First-principles data

At the HSE (25% exact exchange, 33% in cubic BN) defect energies in mass action level, B-doped diamond (C) with a dopant concentration of 10^20.05 cm⁻³, annealed at 600 °C after growth at 1700 °C and a hydrogen pressure of 10^−1 bar (remark: hydrogen from H2 or its compound with the anion, whichever gives it the lower chemical potential; an upper limit) shows a decimal logarithm of the compensation charge density in cm⁻³ of 12.

According to HSE06 defect energies with mass action, WSe₂:Nb (N_Nb = 10^19.6 cm⁻³, T_growth = 1100 °C, anion share = 0.3) (remark: an upper limit) has a decimal logarithm of the compensation charge density in cm⁻³ of 12.